amorphous SiO2 with 4.1 OH per nm², C atom (in a molecule with no bond to the surface; bonded to 3 H and C; one of 2 alike) of intact adsorbed Hf(MeCp)2Me(OMe), coverage 0.69 per nm² / r2SCAN ΔSCF on r2SCAN+rVV10 geometries (remark: not checked against measurements; one small patch, and a learned potential made the glass; the surface is metastable, as it has a lower form) / core-level C 1s binding-energy shift (relative to C bonded to 3 H and C in gaseous Hf(MeCp)2Me(OMe)): -0.11 eV / initial-state part of the C 1s shift (relative to C bonded to 3 H and C in gaseous Hf(MeCp)2Me(OMe)): 0.48 eV / final-state (screening) part of the C 1s shift (relative to C bonded to 3 H and C in gaseous Hf(MeCp)2Me(OMe)): -0.59 eV